At the r2SCAN level, Y₆AsN₂S₂ (C2/m, no. 12) shows an imaginary part of the interband dielectric function at 3 eV of 5.1 and an imaginary part of the interband dielectric function at 5 eV of 6.5.
At the r²SCAN+rVV10 level, SnZrSe₃S (Pmn2₁, no. 31) shows an imaginary part of the interband dielectric function at 0.5 eV of 0.50, an imaginary part of the interband dielectric function at 0.75 eV of 1.7, an imaginary part of the interband dielectric function at 1 eV of 3.5, an imaginary part of the interband dielectric function at 1.25 eV of 3.7, an imaginary part of the interband dielectric function at 1.5 eV of 6.7 and an imaginary part of the interband dielectric function at 2 eV of 6.9.
According to r2SCAN, GaZn₅Au₆ (Cmmm, no. 65) has an imaginary part of the interband dielectric function at 3 eV of 9.7 and an imaginary part of the interband dielectric function at 5 eV of 3.2.
At the r2SCAN level, RhSc₆Sb₂ (P6̄2m, no. 189) shows an imaginary part of the interband dielectric function at 0.5 eV of 51, an imaginary part of the interband dielectric function at 0.75 eV of 35, an imaginary part of the interband dielectric function at 1 eV of 30, an imaginary part of the interband dielectric function at 1.25 eV of 29, an imaginary part of the interband dielectric function at 1.5 eV of 19 and an imaginary part of the interband dielectric function at 2 eV of 11.
According to r2SCAN, Ga₂Ag₂Ca (I4/mmm, no. 139) has an imaginary part of the interband dielectric function at 3 eV of 5.9 and an imaginary part of the interband dielectric function at 5 eV of 6.2.
According to r2SCAN, Ag₂Mg₃Ba (C2/m, no. 12) has an imaginary part of the interband dielectric function at 3 eV of 4.6 and an imaginary part of the interband dielectric function at 5 eV of 2.1.
At the r2SCAN level, Cu₂NbHfSi₄ (P4mm, no. 99) shows an imaginary part of the interband dielectric function at 3 eV of 19 and an imaginary part of the interband dielectric function at 5 eV of 13.
According to r2SCAN, AgRh₅Y₂B₂ (P4/mbm, no. 127) has an imaginary part of the interband dielectric function at 3 eV of 12 and an imaginary part of the interband dielectric function at 5 eV of 10.